tetragonal La<sub>9</sub>Ga<sub>4</sub> [I4/m, no. 87] / r2SCAN / plasma frequency 1.83 eV / Fermi velocity v<sub>F</sub> (rms) 2.13 ×10⁵ m/s / resistivity–mean free path product (ρλ) 33.4 ×10⁻¹⁶ Ω m² / ω<sub>p</sub>,min 1.61 eV / ħω_p (max) 1.93 eV / ρ × λ (best axis) 30.6 ×10⁻¹⁶ Ω m²
LaMgSn [P4/nmm] / r2SCAN / plasma frequency 1.96 eV / Fermi velocity v<sub>F</sub> (rms) 3.44 ×10⁵ m/s / resistivity–mean free path product (ρλ) 47.4 ×10⁻¹⁶ Ω m² / ω<sub>p</sub>,min 1.91 eV / ħω_p (max) 1.99 eV / ρ × λ (best axis) 44.7 ×10⁻¹⁶ Ω m²